Sn2O3 in C2/m, (001)-plane biaxial strain: -1%; MACE-MPA-0+D3(BJ) (machine-learned potential); strain energy per atom 1.000 meV/atom; mean in-plane stress σ∥ (positive = tensile) -1.108 GPa
Pb4GeSn3 in Amm2, (010)-plane biaxial strain: -1.6%; PBEsol; near-Fermi-level density of states (DOS, window half-width ≈ 0.2 eV) 0.176 states/eV per atom; strain energy per atom 3.831 meV/atom; mean in-plane stress σ∥ (positive = tensile) -1.029 GPa
W2O2Cl3F3 in Pm; r2SCAN+rVV10 (remark: doubtful: the cell and its end members may not have kept one structure); ΔE_mix vs. Cmcm WOF3 and Cmcm WOCl3 -36.86 meV/atom
KNbS2 in P-6m2; MACE-MPA-0+D3(BJ) (machine-learned potential); arithmetic mean of the Voigt and Reuss shear moduli 52.00 GPa; VRH Young's modulus 131.1 GPa; elastic stiffness coefficient c11 173.4 GPa; elastic stiffness coefficient c12 71.93 GPa; elastic stiffness coefficient c13 41.38 GPa; elastic stiffness coefficient c33 168.9 GPa
ZrTiSe2S2 in P2/m; LDA (VWN); near-Fermi-level density of states (DOS, window half-width ≈ 0.4 eV) 0.241 states/eV per atom
Ti2Nb2C3 in I4/mmm, cell parameters taken from Ti2W2C3; LAK; near-Fermi-level density of states (DOS, window half-width ≈ 0.2 eV) 0.510 states/eV per atom
ScCu4Ga in F-43m; vdW-DF-C09; lowest ω_opt(Γ) (< 0 if imaginary) 77.99 cm^-1
MgPt4PdSb in P4/mmm; r2SCAN; lattice parameter along the a axis 3.960 Å; lattice parameter c 7.543 Å; density ρ 14.50 g/cm3; average nearest-neighbor distance ⟨dNN⟩ 2.710 Å